{"formula": "scheelite-type hafnium germanate", "case": "Ru substituting for Hf (Ru_Hf), 1 out of 4", "xc": "vdW-DF", "net spin magnetic moment per cell [μ_B]": 2, "maximum local spin moment [μ_B]": 1.452}
{"formula": "K3V5O14", "sg": "P31m", "case": "N substituting for O (site 1 of 4), 1 in 28", "xc": "r²SCAN", "net spin magnetic moment per cell [μ_B]": 1, "maximum local spin moment [μ_B]": 0.664}
{"formula": "AgYNa2I6", "sg": "R3", "case": "neutral I monovacancy (V_I) (3-fold site), 30-atom supercell", "xc": "r²SCAN", "net spin magnetic moment per cell [μ_B]": 0.999, "maximum local spin moment [μ_B]": 0.202}
{"formula": "Al6N5As", "sg": "R3", "case": "Er substituting for Al (Er_Al) (site 2 of 4), 1 out of 12", "xc": "PBEsol+SOC", "remark": "doubtful", "net spin magnetic moment per cell [μ_B]": 2.842, "maximum local spin moment [μ_B]": 2.586, "largest single-atom μ_orb (magnitude) [μ_B]": 3.021}
{"formula": "PtKO6I", "sg": "P312", "case": "N substituting for O (N_O), 1 out of 18", "xc": "DFT-LDA", "net spin magnetic moment per cell [μ_B]": 1, "maximum local spin moment [μ_B]": 0.643}
{"formula": "germanium disulphide (GeS2)", "sg": "I-42d", "case": "In substituting for Ge (In_Ge), 1 out of 16", "xc": "MS-PBEl", "remark": "doubtful", "net spin magnetic moment per cell [μ_B]": 0.956}
{"formula": "Zn2HgCd3S6", "sg": "P3m1", "case": "P substituting for S (P_S) (site 5 of 6), 1 out of 18", "xc": "r²SCAN", "remark": "doubtful: the moment doesn't fit the electron count, so bands are partly filled on this k-mesh", "net spin magnetic moment per cell [μ_B]": 0.527, "maximum local spin moment [μ_B]": 0.090}
{"formula": "Pb4S3Te", "sg": "Cmmm", "case": "As substituting for S (As_S) (site 2 of 2), 1 out of 12", "xc": "HSE", "remark": "doubtful", "net spin magnetic moment per cell [μ_B]": 0.000, "maximum local spin moment [μ_B]": 0.000}
{"formula": "Pd9CoFe2", "sg": "P4/mmm", "case": "Ni substituting for Co (Ni_Co), 1 out of 4", "xc": "r2SCAN+rVV10", "net spin magnetic moment per cell [μ_B]": 46.19, "maximum local spin moment [μ_B]": 3.567}
{"formula": "InTlNa2S4", "sg": "P2/m", "case": "neutral Na monovacancy (V_Na) (site 2 of 2), 32-atom supercell", "xc": "CAM-B3LYP", "net spin magnetic moment per cell [μ_B]": 1, "maximum local spin moment [μ_B]": 0.112}
{"formula": "Y6RuI10", "sg": "P-1", "case": "neutral Ru-on-I antisite (site 2 of 5), 34-atom cell", "xc": "GGA-PBEsol", "net spin magnetic moment per cell [μ_B]": 1, "maximum local spin moment [μ_B]": 0.115}
{"formula": "stannite Cu2ZnGeSe4", "sg": "I-42m", "case": "Co substituting for Ge, 1 in 4", "xc": "GGA-PBEsol", "remark": "doubtful: the moment doesn't fit the electron count, so bands are partly filled on this k-mesh", "net spin magnetic moment per cell [μ_B]": 2.111, "maximum local spin moment [μ_B]": 1.591}
{"formula": "hafnium zirconate (HfZrO4)", "sg": "I41md", "case": "Ta substituting for Hf (Ta_Hf), 1 out of 4", "xc": "r2SCAN+D3(BJ)-ATM", "net spin magnetic moment per cell [μ_B]": 1, "maximum local spin moment [μ_B]": 0.463}
{"formula": "Pb2Cd2RbCs3", "sg": "Pm", "case": "In substituting for Pb (In_Pb) (site 2 of 2), 1 out of 8", "xc": "SOGGA", "net spin magnetic moment per cell [μ_B]": 0.999, "maximum local spin moment [μ_B]": 0.106}
{"formula": "In6P4AsSb", "sg": "P3m1", "case": "neutral Sb-on-In antisite (Sb_In) (site 5 of 6), 36-atom supercell", "xc": "rSCAN", "remark": "doubtful", "net spin magnetic moment per cell [μ_B]": 0.000}
{"formula": "ScAl2N3", "sg": "P3m1", "case": "neutral Sc vacancy (site 2 of 2), 48-atom cell", "xc": "DFT-LDA", "remark": "doubtful", "net spin magnetic moment per cell [μ_B]": 3}
{"formula": "RbCsTeF6", "sg": "P3", "case": "neutral F self-interstitial (F_i), 27-atom supercell", "xc": "r²SCAN", "net spin magnetic moment per cell [μ_B]": 1, "maximum local spin moment [μ_B]": 0.189}
{"formula": "HgNa2Br4", "sg": "Cmmm", "case": "neutral Hg-on-Na antisite (Hg_Na), 28-atom supercell", "xc": "GGA-PBEsol", "net spin magnetic moment per cell [μ_B]": 0.924, "maximum local spin moment [μ_B]": 0.373}
{"formula": "SrGe2O5", "sg": "P-1", "case": "neutral Sr vacancy, 48-atom cell", "xc": "GGA-PBEsol", "net spin magnetic moment per cell [μ_B]": 2, "maximum local spin moment [μ_B]": 0.347}
{"formula": "In2CrSbO8", "sg": "Cmmm", "case": "Cl substituting for O (Cl_O) (next to 1 Cr), 1 out of 16", "xc": "r2SCAN+rVV10", "net spin magnetic moment per cell [μ_B]": 3, "maximum local spin moment [μ_B]": 1.674}
{"formula": "Ba2SrNBi", "sg": "P2/m", "case": "Ge substituting for Bi (Ge_Bi), 1 out of 6", "xc": "PBE0", "net spin magnetic moment per cell [μ_B]": 1, "maximum local spin moment [μ_B]": 0.457}
{"formula": "MoO3-II", "sg": "P21/m", "case": "Mg substituting for Mo, 1 in 8", "xc": "rVV10", "net spin magnetic moment per cell [μ_B]": 2, "maximum local spin moment [μ_B]": 0.679}
{"formula": "L12 Pd3V", "case": "Be substituting for Pd (Be_Pd), 1 out of 24", "xc": "GGA-PBEsol", "remark": "doubtful", "net spin magnetic moment per cell [μ_B]": 11.02}
{"formula": "Na3AsSe3", "sg": "R3c", "case": "Si substituting for As (Si_As), 1 out of 4", "xc": "GGA-PBEsol", "net spin magnetic moment per cell [μ_B]": 0.998, "maximum local spin moment [μ_B]": 0.193}
{"formula": "RuSr3O6", "sg": "R-3", "case": "neutral O monovacancy (V_O) (site 2 of 2), 40-atom supercell", "xc": "HISS", "net spin magnetic moment per cell [μ_B]": 10, "maximum local spin moment [μ_B]": 1.965}
{"formula": "wolframite-type indium orthovanadate", "sg": "P2/c", "case": "As substituting for O (As_O) (2-fold site), 1 out of 16", "xc": "WC", "net spin magnetic moment per cell [μ_B]": 1, "maximum local spin moment [μ_B]": 0.844}
{"formula": "ZnMg7O8", "sg": "R-3m", "case": "In substituting for Mg (In_Mg) (site 2 of 4), 4.76% In doping", "xc": "MS1", "remark": "doubtful", "net spin magnetic moment per cell [μ_B]": 0.360, "maximum local spin moment [μ_B]": 0.137}
{"formula": "Sc4Sr3O9", "sg": "R3", "case": "K substituting for Sr (K_Sr) (site 3 of 3), 1 out of 6", "xc": "r2SCAN+D3(BJ)-ATM", "net spin magnetic moment per cell [μ_B]": 1, "maximum local spin moment [μ_B]": 0.240}
{"formula": "WGa4", "sg": "Im-3m", "case": "neutral W-on-Ga antisite, 25-atom cell", "xc": "TM", "net spin magnetic moment per cell [μ_B]": 2.973, "maximum local spin moment [μ_B]": 1.617}
{"formula": "Ba2FeGe2O7", "sg": "P-421m", "case": "Ga substituting for Ge, 1 in 8", "xc": "r²SCAN", "net spin magnetic moment per cell [μ_B]": 17, "maximum local spin moment [μ_B]": 3.579}
{"formula": "YSi3", "sg": "I4/mmm", "case": "vanadium substituting for Y (site 2 of 2), 1 out of 8", "xc": "r2SCAN+D3(BJ)", "remark": "doubtful", "net spin magnetic moment per cell [μ_B]": 2.45}
{"formula": "Zn2Cd3S4Te", "sg": "C2", "case": "Ag substituting for Cd (Ag_Cd) (site 1 of 3), 1 out of 9", "xc": "BEEF-vdW", "remark": "doubtful: the moment doesn't fit the electron count, so bands are partly filled on this k-mesh", "net spin magnetic moment per cell [μ_B]": 0.501, "maximum local spin moment [μ_B]": 0.096}